Simulation summary

compound & case & theory & remark & result \\
\hline
an O vacancy holding one H in amorphous In-W oxide (In:W = 5:1) & mean over sites & r2SCAN meta-GGA & a learned potential made the glass; not checked against measurements; only 6 of 12 sites gave a value & reaction energy per H for filling the vacancy from H2 gas (negative = favorable), charge state +2 when empty and +1 when filled, Fermi level at the CBM -0.34 eV \\
V_O filled by one H in amorphous In-Si-O, In:Si = 5:1 & mean of the values at the individual sites & HSE06 hybrid DFT & a learned potential made the glass; not checked against measurements & reaction energy per H for filling the vacancy from H2 gas (negative = favorable), charge state 0 when empty and +1 when filled, Fermi level at the CBM -0.66 eV; reaction energy per H for filling the vacancy from H2 gas (negative = favorable), charge state +2 when empty and +1 when filled, Fermi level at the CBM -0.09 eV \\
V_O filled by one H in amorphous In-W-O, In:W = 14:1 & mean of the values at the individual sites & HISS & a learned potential made the glass; not checked against measurements; only 4 of 12 sites gave a value & reaction energy per H for filling the vacancy from H2 gas (negative = favorable), charge state 0 when empty and +1 when filled, Fermi level at the CBM -0.56 eV \\